With HSE06, we obtain for Cu2Ag7 in P-31m an average DOS within approximately ±0.4 eV of the Fermi level of 0.218 states/eV per atom. With r²SCAN, we obtain for Y6RhIn2 intermetallic in #189 an average DOS within approximately ±0.4 eV of the Fermi level of 1.239 states/eV per atom. Calculations on S on the Se site (SSe) in silver copper selenide (AgCu8Se6) in #148 (1 in 12) with vdW-DF2 yield an average DOS within approximately ±0.4 eV of the Fermi level of 0.546 states/eV per atom. With r2SCAN+SOC, we obtain for Sc on the Ta site (ScTa) in TiAl3-type TaPd3 (11.1% Sc) an average DOS within approximately ±0.4 eV of the Fermi level of 0.360 states/eV per atom.